Computed values

Task: estimate the transition-state theory on RPBE with r2SCAN+rVV10's prefactor result for an isolated Hf adatom on Cu(100) (remark: the same calculation in r2SCAN+rVV10 missed its lab check on barriers).
Answer: hop frequency per pathway in the easiest direction at 25 °C 2100 s⁻¹, hop frequency per pathway in the easiest direction at 100 °C 130000 s⁻¹, hop frequency per pathway in the easiest direction at 250 °C 1.5e+07 s⁻¹ and hop frequency per pathway in the easiest direction at 400 °C 2e+08 s⁻¹

Q: What does transition-state theory on RPBE with r2SCAN+rVV10's prefactor give for a single Cu adatom on one pseudomorphic layer of Re grown on Ru(0001) (remark: not checked against measurements; the added element's arrangement is assumed; only a scale, as the barrier is under 3 kT)?
A: The hop frequency per pathway in the easiest direction at 250 °C is 1.5e+11 s⁻¹ and the hop frequency per pathway in the easiest direction at 400 °C is 2.6e+11 s⁻¹.